Calculated properties

With MACE-MPA-0 (machine-learned potential), we obtain for Ba2Ag2Cu2Se3S (Cm) (remark: doubtful: the cell and its end members may not have kept one structure) a mixing energy relative to BaAgCuSe2 and BaAgCuS2 in the Cmme structure of 0.673 meV per atom.